DFT results

1. Ge dangling bond backed by two Si and one Ge near the interface of SiO2 on relaxed Si0.25Ge0.75(001), 0.9 Å into the Si0.25Ge0.75 from interface 1, total charge 0, reaction: Ge• + HF → Ge-F + H: r²SCAN+rVV10 (remark: one path at one site in one model; the released atom ends up bonded, not free; an end point may not be fully relaxed; not checked against measurements) EIS − E(DB⁰) − E(HF, gas) -0.37 eV, transition-state energy relative to the isolated neutral dangling bond and gas-phase HF 0.80 eV